Computed values

GaN, Li in an interstitial position neighboring substitutional Li on the Ga site, charge 0, spin 1/2, about Cs symmetry, nucleus: Ga with 4 N at 1.94 to 1.95 Å, 4.37 Å from the atom with the most spin, mean of 2 alike
functional: r2SCAN on HSE06 geometries
C_Q(⁶⁹Ga): 3.62 MHz
net spin within the atom's Voronoi cell: 0.001 electrons